Calculated properties

r2SCAN+rVV10 gives a free-standing ZrO$_{2}$ slab (parent phase: monoclinic P21/c, orientation: ($\bar{1}$01), cation layers: 8) (in-plane lattice relaxed, with areas as cut, bare) (remark: not checked against measurements) an ECoN in cation layer 1 from the surface (mean of both sides) of 4.8, an ECoN in cation layer 2 from the surface (mean of both sides) of 6.8, an ECoN in cation layer 3 from the surface (mean of both sides) of 6.8 and an ECoN in cation layer 4 from the surface (mean of both sides) of 6.8. r2SCAN+rVV10 gives a free-standing Hf$_{0.5}$Zr$_{0.5}$O$_{2}$ slab (parent phase: monoclinic P21/c, orientation: ($\bar{1}$11), cation layers: 8) (Hf and Zr in alternate planes, with 4 × (O replaced by 2 F) on each face per 44 Å² cell) (remark: not checked against measurements) an ECoN in cation layer 1 (numbered from the side with the higher vacuum level) of 6.5, an ECoN in cation layer 2 (numbered from the side with the higher vacuum level) of 6.7, an ECoN in cation layer 3 (numbered from the side with the higher vacuum level) of 6.7, an ECoN in cation layer 4 (numbered from the side with the higher vacuum level) of 6.7, an ECoN in cation layer 5 (numbered from the side with the higher vacuum level) of 6.7 and an ECoN in cation layer 6 (numbered from the side with the higher vacuum level) of 6.7. r2SCAN+rVV10 gives an isolated slab with 6 metal-atom layers built from bulk antipolar Pbca HfO$_{2}$ in the (100) orientation (indexed on a 10.0 × 5.2 × 5.0 Å cell, at -3% biaxial strain, bare) (remark: not checked against measurements; it may have no barrier to the lower form; only metastable) an ECoN in cation layer 1 from the surface (mean of both sides) of 5.0, an ECoN in cation layer 2 from the surface (mean of both sides) of 6.0 and an ECoN in cation layer 3 from the surface (mean of both sides) of 6.9.